SiO2(amorphous)/HfO2(largely crystalline) with a layer of MoO_x
functional: DFT-r2SCAN
remark: a learned potential made the glass
energy per cation with respect to the bulk crystalline oxide: -0.066 eV